DFT results

We ran hybrid DFT (HSE06) on Zn2PdNiAs2 (P-4m2, no. 115) (remark: doubtful: the cell and its end members may not have kept one structure) and found that its energy of mixing from NiZnAs and PdZnAs in the F-43m structure is -9.964 meV/atom.